First-principles data

| compound | symmetry | method | result |
|---|---|---|---|
| W2NiIr4Ga | I4/mmm | r²SCAN | density 18.65 g/cm³; cohesive energy 6.79 eV/atom; states at Fermi level 0.51 per eV per atom |
| Li2MgSi | P63mc | r²SCAN | density 1.60 g/cm³; energy above competing phases -26 meV/atom; cohesive energy 2.66 eV/atom; states at Fermi level 0.07 per eV per atom |
| Sc2MnAl3 | R-3m | r²SCAN | density 3.53 g/cm³; energy above competing phases -27 meV/atom; cohesive energy 4.18 eV/atom; states at Fermi level 0.58 per eV per atom |
| RbCoF4 | Cm | r2SCAN+U | density 4.11 g/cm³; energy above competing phases 74 meV/atom |
| LiSrAgTe2 | P2/m | r2SCAN+rVV10 | density 5.31 g/cm³; energy above competing phases 9 meV/atom; cohesive energy 3.53 eV/atom |
| Lu2Pt2In | P4/mbm | r²SCAN | density 13.64 g/cm³; energy above competing phases 26 meV/atom; cohesive energy 5.66 eV/atom; states at Fermi level 0.52 per eV per atom |
| MoIBr3 | P21/m | r2SCAN+rVV10 | density 4.78 g/cm³; energy above competing phases 29 meV/atom; cohesive energy 2.97 eV/atom |
| LaAuGe | P-6m2 | r²SCAN | density 9.37 g/cm³; energy above competing phases 29 meV/atom; cohesive energy 4.69 eV/atom; states at Fermi level 0.61 per eV per atom |